1. Cd$_{3}$Se$_{2}$Te in P-3m1: r2SCAN+rVV10 K$_{0}$ 67 GPa
2. NiZnC$_{6}$N$_{6}$ in Fm-3m: MACE-MPA-0 (machine-learned potential) K$_{0}$ 60 GPa